MoRhPt (space group I4mm) / DFT-LDA / D(E) averaged from about 0.2 eV below to about 0.2 eV above E<sub>F</sub>: 0.764 states/eV per atom / ⟨v<sub>F</sub>⟩: 5.085 10⁵ m/s / free-carrier plasma energy averaged over all directions: 6.913 eV / free-carrier plasma energy in the ab plane: 7.851 eV / orientationally averaged ρλ figure of merit: 6.636 10⁻¹⁶ Ω m² / in-plane ρ<sub>0</sub> × λ (⊥ c): 5.141 10⁻¹⁶ Ω m²
Ag<sub>3</sub>PdSc<sub>4</sub> (space group #123) / r2SCAN meta-GGA / D(E) averaged from about 0.2 eV below to about 0.2 eV above E<sub>F</sub>: 0.728 states/eV per atom
Sn<sub>5</sub>Ge<sub>2</sub>Si<sub>3</sub> (space group #44) / OFR2 / D(E) averaged from about 0.2 eV below to about 0.2 eV above E<sub>F</sub>: 0.092 states/eV per atom
AgRh<sub>2</sub>Ru (space group #156) / MS2 / D(E) averaged from about 0.2 eV below to about 0.2 eV above E<sub>F</sub>: 1.349 states/eV per atom / ⟨v<sub>F</sub>⟩: 2.995 10⁵ m/s
NbTaTi<sub>2</sub>C<sub>4</sub> (space group #99) / r²SCAN+SOC / D(E) averaged from about 0.2 eV below to about 0.2 eV above E<sub>F</sub>: 0.250 states/eV per atom
Li<sub>3</sub>PTe<sub>4</sub> (space group #217) / HSE06 hybrid DFT / D(E) averaged from about 0.2 eV below to about 0.2 eV above E<sub>F</sub>: 0.045 states/eV per atom
MgBaSi (space group #129) / WC / D(E) averaged from about 0.2 eV below to about 0.2 eV above E<sub>F</sub>: 0.117 states/eV per atom
Li<sub>2</sub>PtCa (space group #123) / WC / D(E) averaged from about 0.2 eV below to about 0.2 eV above E<sub>F</sub>: 0.332 states/eV per atom
InB2NSb2 (space group Cm) / HSE03 (remark: doubtful) / D(E) averaged from about 0.2 eV below to about 0.2 eV above E<sub>F</sub>: 0.170 states/eV per atom
W<sub>2</sub>NbS<sub>4</sub>Te<sub>2</sub> (space group #8), under 4.5 GPa pressure / optB88-vdW / D(E) averaged from about 0.2 eV below to about 0.2 eV above E<sub>F</sub>: 0.427 states/eV per atom
NbSiAs (space group #129), (110) in-plane biaxial strain of -3% / DFT (PBEsol) / D(E) averaged from about 0.2 eV below to about 0.2 eV above E<sub>F</sub>: 0.186 states/eV per atom / free-carrier plasma energy averaged over all directions: 2.453 eV / total energy per atom referenced to zero strain: 40.28 meV/atom / average of the two in-plane principal stresses (tension taken as positive): -14.49 GPa
Li<sub>4</sub>Pt<sub>2</sub>Ba (space group #139), keeping the BaPt<sub>2</sub>Au<sub>4</sub> lattice / r2SCAN meta-GGA / D(E) averaged from about 0.2 eV below to about 0.2 eV above E<sub>F</sub>: 0.534 states/eV per atom
MgFePt2 (space group P4/mmm) / rVV10 / D(E) averaged from about 0.2 eV below to about 0.2 eV above E<sub>F</sub>: 0.522 states/eV per atom / ⟨v<sub>F</sub>⟩: 4.985 10⁵ m/s / near-E<sub>F</sub> spin polarization: -47.00 % / VRH shear modulus G: 72.01 GPa / modulus of elasticity (Hill average): 186.4 GPa / C<sub>11</sub>: 259.9 GPa
Al<sub>2</sub>Pt<sub>2</sub>Rh (space group #164) / r²SCAN+SOC / D(E) averaged from about 0.2 eV below to about 0.2 eV above E<sub>F</sub>: 0.213 states/eV per atom
Au<sub>2</sub>TaMg (space group #139), keeping the MgTaIr<sub>2</sub> lattice / rev-vdW-DF2 / D(E) averaged from about 0.2 eV below to about 0.2 eV above E<sub>F</sub>: 0.529 states/eV per atom / ⟨v<sub>F</sub>⟩: 5.132 10⁵ m/s
GaPtGe (space group #216), keeping the CoGaGe lattice / HSE06 hybrid DFT / D(E) averaged from about 0.2 eV below to about 0.2 eV above E<sub>F</sub>: 0.263 states/eV per atom / ⟨v<sub>F</sub>⟩: 11.55 10⁵ m/s